DFT results

## Hf2Co3Ni4 in C2/m, no. 12
optPBE-vdW results
DOS near EF (about ±0.2 eV): 0.896 states/eV per atom
spin polarization near EF: -18.50 %
max. atomic spin moment ms: 0.854 μ_B

## Sb2NaTe4 in P3m1
LDA results
DOS near EF (about ±0.2 eV): 0.433 states/eV per atom